First-principles data

WC predicts that CaScTaCu2 (space group I-4m2) (remark: doubtful: it relaxed to a cell whose proportions differ from the given one's by over 8%) has an enthalpy of formation of 0.23 eV per atom.

MACE-MPA-0 (machine-learned potential) predicts that Ru7Co (space group Fm-3m) has an enthalpy of formation of 0.16 eV per atom.